{"compound": "EuGe2", "space_group": "P6/mmm", "system": "+3% biaxial strain in the (0001) plane", "method": "PBE", "remark": "doubtful", "electronic DOS in a window of about ±0.2 eV centered on the Fermi energy [states/eV per atom]": 0.392, "near-EF spin polarization [%]": 16.28}
{"compound": "monoclinic GeSi6C", "space_group": "Pm", "system": "+2.4% uniaxial strain along [010]", "method": "MACE-MPA-0 (machine-learned potential)", "strain energy Es [meV atom⁻¹]": 2.780, "longitudinal stress in uniaxial tension (+) or compression (−) [GPa]": 2.145}